{"formula": "Ni3TeSe", "sg": "P2_1/m, monoclinic", "xc": "r2SCAN+rVV10", "ρ_calc [g/cm3]": 8.11, "ΔE vs. competing phases [meV atom⁻¹]": 56, "atomisation energy per atom [eV/atom]": 4.16, "total density of states (TDOS) at E_F [per eV per atom]": 0.60}
{"formula": "DyVO4", "sg": "I4_1/amd, tetragonal", "xc": "r2SCAN+rVV10", "ρ_calc [g/cm3]": 5.84, "ΔE vs. competing phases [meV atom⁻¹]": -195}
{"formula": "ThCr2B6", "sg": "Immm", "xc": "r²SCAN", "ρ_calc [g/cm3]": 7.84, "ΔE vs. competing phases [meV atom⁻¹]": -4, "atomisation energy per atom [eV/atom]": 6.12, "total density of states (TDOS) at E_F [per eV per atom]": 0.29}
{"formula": "cubic perovskite RbPaO3", "xc": "r²SCAN", "ρ_calc [g/cm3]": 7.19, "ΔE vs. competing phases [meV atom⁻¹]": -161, "atomisation energy per atom [eV/atom]": 6.49}
{"formula": "Zr3ZnC", "sg": "Cmcm, orthorhombic", "xc": "r²SCAN", "ρ_calc [g/cm3]": 6.56, "ΔE vs. competing phases [meV atom⁻¹]": -21, "atomisation energy per atom [eV/atom]": 5.82, "total density of states (TDOS) at E_F [per eV per atom]": 0.62}
{"formula": "CrSeCl", "sg": "Pmmn, orthorhombic", "xc": "r2SCAN+rVV10", "ρ_calc [g/cm3]": 4.31, "ΔE vs. competing phases [meV atom⁻¹]": 21, "atomisation energy per atom [eV/atom]": 3.75}
{"formula": "V3MoO6", "sg": "R32", "xc": "r²SCAN", "ρ_calc [g/cm3]": 5.59, "ΔE vs. competing phases [meV atom⁻¹]": 34, "atomisation energy per atom [eV/atom]": 6.10}
{"formula": "GdBiTe3", "sg": "R3m", "xc": "r²SCAN", "ρ_calc [g/cm3]": 6.88, "ΔE vs. competing phases [meV atom⁻¹]": 31, "atomisation energy per atom [eV/atom]": 3.55}
{"formula": "Ca3ZnO4", "sg": "P4/mmm, tetragonal", "xc": "r²SCAN", "ρ_calc [g/cm3]": 4.04, "ΔE vs. competing phases [meV atom⁻¹]": 84, "atomisation energy per atom [eV/atom]": 5.13}
{"formula": "Sc3Rh7P4", "sg": "C2/m, monoclinic", "xc": "r2SCAN+rVV10", "ρ_calc [g/cm3]": 8.00, "ΔE vs. competing phases [meV atom⁻¹]": -31, "atomisation energy per atom [eV/atom]": 5.98, "total density of states (TDOS) at E_F [per eV per atom]": 0.53}
{"formula": "CrCoGe", "sg": "P6_3/mmc, hexagonal", "xc": "r²SCAN", "ρ_calc [g/cm3]": 8.14, "ΔE vs. competing phases [meV atom⁻¹]": 41, "atomisation energy per atom [eV/atom]": 4.11, "total density of states (TDOS) at E_F [per eV per atom]": 0.73}
{"formula": "Cu5Si2", "sg": "Cmcm, orthorhombic", "xc": "r2SCAN+rVV10", "ρ_calc [g/cm3]": 7.19, "ΔE vs. competing phases [meV atom⁻¹]": 117, "atomisation energy per atom [eV/atom]": 4.29, "total density of states (TDOS) at E_F [per eV per atom]": 0.32}